Computed values

Calculations on PdBi$_2$ in Pnnm with DFT-r2SCAN yield a magnetic moment of 0.0 μ_B/atom.
With DFT-PBE, we obtain for YCo$_4$Ni in P6/mmm a magnetic moment of 1.0 μ_B/atom.
Calculations on YCoSn in F-43m with DFT-r2SCAN (remark: the magnetic order is undecided) yield a magnetic moment of 0.6 μ_B/atom.
With r2SCAN+rVV10, we obtain for NaCrI3 in Pnma a magnetic moment of 0.8 μ_B/atom.
Calculations on LaTe2 in P21/c with r2SCAN+rVV10 yield a magnetic moment of 0.0 μ_B/atom.
With DFT-PBE, we obtain for half-Heusler LiAuSb a magnetic moment of 0.0 μ_B/atom.
Calculations on PaOF$_3$ in P3 with r2SCAN+rVV10 yield a magnetic moment of 0.0 μ_B/atom.
With r2SCAN+rVV10, we obtain for Rb2Te2 in Cmmm a magnetic moment of 0.0 μ_B/atom.
With DFT-r2SCAN, we obtain for LuCoGa in Pnma a magnetic moment of 0.0 μ_B/atom.
With DFT-r2SCAN, we obtain for Rb$_2$NiAs$_2$ in Cmcm a magnetic moment of 0.1 μ_B/atom.
Calculations on Sr$_{11}$Cu$_2$S$_7$ in R3m with DFT-r2SCAN yield a magnetic moment of 0.0 μ_B/atom.
Calculations on CdI2-type vanadium ditelluride with DFT-PBEsol yield a magnetic moment of 0.0 μ_B/atom.
Calculations on Cs2KP in F-43m with DFT-r2SCAN yield a magnetic moment of 0.0 μ_B/atom.
Calculations on PbHgF$_6$ in R-3 with r2SCAN+rVV10 yield a magnetic moment of 0.0 μ_B/atom.
With DFT-r2SCAN, we obtain for TiFeGe in Pnma a magnetic moment of 0.7 μ_B/atom.
With DFT-r2SCAN, we obtain for TlB$_6$ in Pm-3m a magnetic moment of 0.0 μ_B/atom.